DFT results

CaMg5P4 (P-3m1, trigonal) was studied in DFT (PBEsol), where its K0 equals 62 GPa.

CsZn2BO3Cl2 (R32, rhombohedral) was studied in DFT (PBEsol), where its E_form equals -1.88 eV per atom.

Within rSCAN, GaAlBP3 (P3m1) (at 8 GPa) is found to have an atomic volume of 16.4 Å³ per atom.

CO2 (P43212, tetragonal) was studied in HSE06@PBE, where its computed Eg^dir equals 9.193 eV.